Simulation summary

Formula; Symmetry; Theory; Remark; Result
Y₂HfSi; I4/mcm; r2SCAN meta-GGA; -; magnetization M 0.00 μB per atom
PtAu2CrO6; Pn-3; r2SCAN+U; -; average volume per atom 10.9 Å^3/atom
Ni₂InAlO₅; P6̄m2; r2SCAN+U; -; average volume per atom 10.5 Å^3/atom
CoSc2VN4; P-1; r2SCAN meta-GGA; -; E_form -1.36 eV per atom
MoCrB₄; P3m1; r2SCAN meta-GGA; the magnetic order is undecided; "maximum local magnetic moment 2.17 Bohr magnetons; μ_0M_s 0.00 T; magnitude of the spin polarisation P at the Fermi energy 0.00 %; ferromagnetic stabilization energy relative to the lowest competing magnetic order -3 meV per magnetic atom"
LaAu₃Zn₅; P6₃/mmc; r2SCAN meta-GGA; -; average volume per atom 18.5 Å^3/atom
SrPbAs₂; I4̄2d; r2SCAN+rVV10; -; "ρ 5.89 g cm⁻³; energy above the lowest-energy combination of other phases 306 meV atom⁻¹; cohesion energy 3.27 eV per atom"
InCrO4; Cmcm; r2SCAN+U; the magnetic order is undecided; "maximum local magnetic moment 0.78 Bohr magnetons; μ_0M_s 0.00 T; ferromagnetic stabilization energy relative to the lowest competing magnetic order -1 meV per magnetic atom"